Mg3N2 (space group P63/mmc) | DFT-LDA | Voigt–Reuss–Hill shear modulus: 77.05 GPa | E_VRH: 189.4 GPa | elastic tensor component C11: 218.5 GPa | elastic tensor component C12: 98.01 GPa | elastic tensor component C13: 49.19 GPa
Au2InBi (space group No. 47) | HSE06 hybrid DFT | min. optical phonon freq. at Γ (imag. as negative): 20.59 cm⁻¹